Computed values

## potassium sulfate [P63mc, no. 186]
r2SCAN meta-GGA results
optical dielectric constant calculated with r2SCAN: 2.17

## Cu2CdSiS4 [I-42m, no. 121]
r2SCAN meta-GGA results
optical dielectric constant calculated with r2SCAN: 6.74

## Sr3CdBr8 [R-3m]
r2SCAN meta-GGA results
optical dielectric constant calculated with r2SCAN: 3.14

## chalcopyrite copper aluminum disulfide
r2SCAN meta-GGA results
optical dielectric constant calculated with r2SCAN: 6.00

## GaTa(BO3)2 [R-3]
r2SCAN meta-GGA results
optical dielectric constant calculated with r2SCAN: 4.07

## lead indium tantalate [Fm-3m, no. 225]
r2SCAN meta-GGA results
optical dielectric constant calculated with r2SCAN: 5.94

## LuAgMg3S5 [Cm, no. 8]
r2SCAN meta-GGA results
optical dielectric constant calculated with r2SCAN: 5.89

## Ag3Au5S4 [P-1, no. 2]
r2SCAN meta-GGA results
optical dielectric constant calculated with r2SCAN: 8.14

## Li4SrP2 [R-3m, no. 166]
r2SCAN meta-GGA results
optical dielectric constant calculated with r2SCAN: 6.68

## Li2MgSiSe4 [Pna21, no. 33]
r2SCAN meta-GGA results
optical dielectric constant calculated with r2SCAN: 4.46

## Li2SnS3 [C2/c, no. 15]
r2SCAN meta-GGA results
optical dielectric constant calculated with r2SCAN: 6.06

## Cs2LiAsO4 [Cmc21]
r2SCAN meta-GGA results
optical dielectric constant calculated with r2SCAN: 2.75

## indium telluride chloride [P21/c, no. 14]
r2SCAN meta-GGA results
optical dielectric constant calculated with r2SCAN: 5.93

## gallium selenide [C2/m, no. 12]
r2SCAN meta-GGA results
optical dielectric constant calculated with r2SCAN: 7.00
observed: GaSe (phase not stated): electronic permittivity 7.443 (high frequency)

## titanite-type CaGe2O5 [C2/c]
r2SCAN meta-GGA results
optical dielectric constant calculated with r2SCAN: 3.54

## LiGeI3 [P3m1, no. 156]
r2SCAN meta-GGA results
optical dielectric constant calculated with r2SCAN: 5.53

## ScB2CO6 [P1, no. 1]
r2SCAN meta-GGA results
optical dielectric constant calculated with r2SCAN: 3.03

## lanthanum copper oxysulfide [P4/nmm, no. 129]
r2SCAN meta-GGA results
optical dielectric constant calculated with r2SCAN: 6.65

## RaLuCuSe3 [Cmcm]
r2SCAN meta-GGA results
optical dielectric constant calculated with r2SCAN: 6.63

## Mg(HSO4)2·H2O [P2/c]
r2SCAN meta-GGA results
optical dielectric constant calculated with r2SCAN: 2.28

## Rb6(O2)Br4 [C2/c, no. 15]
r2SCAN meta-GGA results
optical dielectric constant calculated with r2SCAN: 2.51

## bismuth oxyiodide [Cmcm, no. 63]
r2SCAN meta-GGA results
optical dielectric constant calculated with r2SCAN: 6.36

## V2MoO8 [P1, no. 1]
r2SCAN meta-GGA results
optical dielectric constant calculated with r2SCAN: 4.15

## YBiO2I2 [P4mm, no. 99]
r2SCAN meta-GGA results
optical dielectric constant calculated with r2SCAN: 5.69

## K2SrHfO4 [P2/c, no. 13]
r2SCAN meta-GGA results
optical dielectric constant calculated with r2SCAN: 3.28

## CsLuMo2O8 [P-3m1]
r2SCAN meta-GGA results
optical dielectric constant calculated with r2SCAN: 2.74

## ordered RbBa0.5Ca0.5Br3 [Fm-3m, no. 225]
r2SCAN meta-GGA results
optical dielectric constant calculated with r2SCAN: 2.64

## KAlICl3 [Pna21]
r2SCAN meta-GGA results
optical dielectric constant calculated with r2SCAN: 2.37

## lutetium tellurate [P21212, no. 18]
r2SCAN meta-GGA results
optical dielectric constant calculated with r2SCAN: 3.72

## AgCd2GaS4 [Pmn21, no. 31]
r2SCAN meta-GGA results
optical dielectric constant calculated with r2SCAN: 5.72

## AgScS2 [R3m, no. 160]
r2SCAN meta-GGA results
optical dielectric constant calculated with r2SCAN: 7.44

## (CNCl)4(CCl4) [P-4, no. 81]
r2SCAN meta-GGA results
optical dielectric constant calculated with r2SCAN: 2.35